Computed values

* CoB4 (space group Pnnm), (010) surface, 8.0 Å film: DFT-PBE (remark: doubtful: it includes the strain energy of another functional's geometry) E_surf 3.28 J/m^2
* ferroelectric NaNO2 (010) surface, 13.5 Å film: DFT-r2SCAN E_surf 0.45 J/m^2
* orthorhombic GeSnO4 (010) surface (space group No. 65), 13.1 Å film: DFT-PBE (remark: doubtful: it includes the strain energy of another functional's geometry) E_surf 0.93 J/m^2
* MoNi4 (space group I4/m), (110) surface, 4.1 Å film: MACE-MPA-0 (machine-learned potential) E_surf 2.60 J/m^2
* monoclinic RuNi7Si4 (100) surface (space group No. 12), 15.2 Å film: DFT-PBE (remark: doubtful: it includes the strain energy of another functional's geometry) E_surf 1.86 J/m^2
* trigonal MgCdZn2O4 (11-20) surface (space group No. 156), 8.3 Å film: DFT-PBEsol E_surf 0.95 J/m^2
* Li2GeO3 (space group Cmc21), (100) surface, 14.5 Å film: DFT-r2SCAN E_surf 0.66 J/m^2
* hexagonal HfZrN2 (11-20) surface (space group No. 187), 9.4 Å film: DFT-PBEsol E_surf 2.81 J/m^2
* hexagonal In (10-10) surface (space group No. 194), 11.4 Å film: DFT-r2SCAN (remark: doubtful: it includes the strain energy of another functional's geometry) E_surf 0.33 J/m^2; vs expt.: In (I4/mmm): mean surface energy 0.63 J/m² (generally measured just below the melting point)
* wurtzite GaP (10-10) surface, 13.4 Å film: WC (remark: doubtful: it includes the strain energy of another functional's geometry) E_surf 0.74 J/m^2; vs expt.: GaP (F-43m): surface energy 0.94 J/m² ((110) face, fracture energy, fracture experiments)
* rhombohedral CdHgAsI (11-20) surface (space group No. 160), 9.2 Å film: DFT-PBEsol (remark: doubtful: it includes the strain energy of another functional's geometry) E_surf 0.23 J/m^2
* chalcopyrite MgGeP2 (110) surface, 8.2 Å film: SCAN (remark: doubtful: it includes the strain energy of another functional's geometry) E_surf 0.84 J/m^2
* GaBAsSb (space group R3m), (11-20) surface, 7.7 Å film: WC (remark: doubtful: it includes the strain energy of another functional's geometry) E_surf 0.76 J/m^2
* In2Ga2AlAs5 (space group Cm), (010) surface, 8.2 Å film: PW91 (remark: doubtful: it includes the strain energy of another functional's geometry) E_surf 0.56 J/m^2
* orthorhombic Si2CGe (100) surface (space group No. 31), 8.5 Å film: DFT-PBE (remark: doubtful: it includes the strain energy of another functional's geometry) E_surf 1.02 J/m^2
* B11 ZrAg (100) surface, 3.4 Å film: DFT-PBEsol E_surf 1.77 J/m^2
* hexagonal Ni2P (10-10) surface, 20.1 Å film: DFT (LDA) (remark: doubtful: it includes the strain energy of another functional's geometry) E_surf 1.68 J/m^2
* tetragonal TiGeSb (100) surface (space group No. 129), 5.5 Å film: DFT-PBEsol E_surf 1.55 J/m^2
* HfZrN (space group Pmn21), (100) surface, 8.2 Å film: DFT (LDA) (remark: doubtful: it includes the strain energy of another functional's geometry) E_surf 2.75 J/m^2
* cubic NiO (001) surface (space group No. 225), 8.2 Å film: PET-OMAD-S (machine-learned potential) E_surf 0.37 J/m^2
* cubic VRuSi (110) surface (space group No. 216), 4.0 Å film: PET-OMat-S (machine-learned potential) E_surf 1.84 J/m^2
* rock-salt TiN (110) surface, 10.4 Å film: PW91 (remark: doubtful: it includes the strain energy of another functional's geometry) E_surf 2.83 J/m^2
* trigonal CdZnSe2 (11-20) surface (space group No. 156), 4.2 Å film: MACE-MPA-0 (machine-learned potential) E_surf 0.19 J/m^2
* tetragonal TiRuNiAl (110) surface (space group No. 99), 6.4 Å film: DFT-PBEsol E_surf 2.14 J/m^2
* rock-salt MnO (001) surface (space group No. 225), 8.7 Å film: optB88-vdW (remark: not the ground state) E_surf 0.97 J/m^2
* monoclinic wolframite ScNbO4 (001) surface, 10.1 Å film: SevenNet-0+D3(BJ) (machine-learned potential) E_surf 1.42 J/m^2
* rhombohedral ScVC2 (10-10) surface (space group No. 166), 3.5 Å film: PET-OMat-S (machine-learned potential) E_surf 2.03 J/m^2
* monoclinic PtNiGeSi (010) surface (space group No. 11), 7.1 Å film: DFT-PBEsol E_surf 1.69 J/m^2
* trigonal PdCo2Si6 (10-10) surface (space group No. 164), 13.1 Å film: optB86b-vdW (remark: doubtful: it includes the strain energy of another functional's geometry) E_surf 1.81 J/m^2
* hexagonal TiSi (10-10) surface (space group No. 194), 8.9 Å film: DFT-PBE (remark: doubtful: it includes the strain energy of another functional's geometry) E_surf 1.38 J/m^2
* cubic NbC (001) surface, 11.2 Å film: PW91 (remark: doubtful: it includes the strain energy of another functional's geometry) E_surf 1.30 J/m^2; vs expt.: NbC (Fm-3m): mean surface energy 2.35 J/m²
* Co2PtNi2 (space group R3m), (11-20) surface, 3.9 Å film: MACE-MPA-0 (machine-learned potential) E_surf 2.18 J/m^2